Task: estimate the GFN1-xTB (tight binding) result for GeSi₂C₂ (R3m, rhombohedral) (P = 1.5 GPa) (remark: doubtful: it relaxed to a cell whose proportions differ from the given one's by over 8%).
Answer: mean atomic volume 14.0 Å3/atom

Task: estimate the DFT-PBE result for Sr2LaTaN4 (C2/m).
Answer: mean atomic volume 15.9 Å3/atom

Task: estimate the DFT (LDA) result for a freestanding sheet of Pt₃SSe₅ (remark: doubtful).
Answer: EA 4.49 eV

Task: estimate the PET-OMAD-S (machine-learned potential) result for Zn₃Na₂Te₄ (P-43m, cubic).
Answer: mean atomic volume 29.6 Å3/atom